DFT results

compound	space group	theory	elastic modulus C33 [GPa]	elastic modulus C44 [GPa]	elastic modulus C66 [GPa]
Cl₄Cs₂Cu	Pnma	rev-vdW-DF2	26.5	1.7	3.9